Calculated properties

Compound; Space group; System; Theory; Remark; Ballistic conductance for a Fermi level shift of -0.2 eV [G₀]; Ballistic conductance for a Fermi level shift of -0.1 eV [G₀]; Ballistic conductance for a Fermi level shift of +0.1 eV [G₀]; Ballistic conductance for a Fermi level shift of +0.2 eV [G₀]
MoP; P-6m2; free-standing 0.44 nm diameter [10-10] nanowire, 6 atoms per repeat, as Mo3P3, 300 K, current along the wire; PBEsol on rescaled r2SCAN geometries; "not checked against measurements; partly reconstructed from the ideal cut; very sensitive to the Fermi level"; 0.824; 0.996; 2.03; 2.09